First-principles data

Task: estimate the rev-vdW-DF2 result for a single Co adatom on monolayer WS2 under 1.5% of biaxial tension (remark: the same calculation in r2SCAN+rVV10 missed its lab check on metal adatoms).
Answer: adsorption energy from the free atom (negative if bound) -2.552 eV